Simulation summary

| Compound | Case | Theory | Remark | Result |
|---|---|---|---|---|
| reactant complex of the gas-phase oxidative addition Mo(CH2CHCH2)Cp(CO) + SiH2Cl2 → MoH(CH2CHCH2)(SiHCl2)Cp(CO) | singlet spin state | PW6B95-D3(BJ)//ωB97X-D3(BJ) | not checked against measurements | enthalpy at 298 K relative to the separated reactants -67.1 kJ/mol |
| N occupying the oxygen site in amorphous 5:1:3 In-Ga-Zn oxide | O site originally coordinated by Zn (1.99 Å) and two In (2.05 and 2.09 Å) | HSE06 | a learned potential made the glass; not checked against measurements, and a related check on crystals missed; one site in one model | transition level above valence band (+1/-1) 1.59 eV |
| the reaction H2O* + Cl* → HCl* + OH* on Ni(111) | - | harmonic transition-state theory on optB88-vdW//rev-vdW-DF2 | the same calculation in rev-vdW-DF2 missed its lab check on barriers | log10 of the forward rate constant in s⁻¹ (200 °C, per site at unit coverages) 0.9; log10 of the forward rate constant in s⁻¹ (300 °C, per site at unit coverages) 3.0; log10 of the forward rate constant in s⁻¹ (400 °C, per site at unit coverages) 4.5; log10 of the backward rate constant in s⁻¹ (300 °C, per site at unit coverages) 11.9 |
| V_O near the a-Al2O3/a-InGaZn4O7 interface | 1.9 Å into the a-Al2O3 from interface 1 | r²SCAN | one site in one model; shallow levels aren't counted; a lower structure may be missing | stable charge across the gap of amorphous InGaZn4O7 2 e |